When a surface Ta atom (bonded to 5 N, and to F of the adsorbate; 0.7 Å below the adsorbate-free surface's top heavy atom; one of 3 alike) beside reacted MoF6 (split into F5Mo (on N and Ta) and F (on Ta)) on clean cubic TaN(100) in a distorted geometry (coverage 0.65 per nm²) is calculated with PBEsol ΔSCF on r2SCAN+rVV10 geometries (remark: its lab check passed, but had no case like this; the thin slab distorts; the surface is metastable, as it has a lower form; the slab is probably too thin, so it may be 0.4 eV off; its calibration, in a metal, may not carry over; other products may be lower), the Fermi-referenced Ta 4f7/2 XPS binding energy calibrated to a single measured peak is 23.93 eV.